NaLi3Ge8N12 (space group Cm, monoclinic) was studied in GGA-PBEsol, where its ρ equals 4.803 g/cc, its mean nearest-neighbour (NN) spacing equals 1.875 Å, its a-axis length equals 11.58 Å, its unit-cell edge length b equals 9.661 Å, its c equals 5.598 Å and its lattice angle β of the conventional cell equals 118.9 deg. Within GGA-PBE, a B_i^0 center in Nb (space group Im-3m, cubic) (32-atom host supercell) is found to have a largest displacement magnitude among host-lattice atoms of 0.466 Å. A (0001) slab of AgCu3O2 (~12 Å thick, indexed on the ordered crystal's axes) was studied in DFT-LDA, where its calculated band gap equals 0.79 eV. Within PBE+D3(BJ), a 2D form of 2H-VS2 (number of layers: 5) is found to have a DOS near E_F (about ±0.2 eV) of 0.397 states/eV per atom, a spin polarization around the Fermi energy of -30.76 % and a largest single-site spin moment (m_max) of 0.783 μB.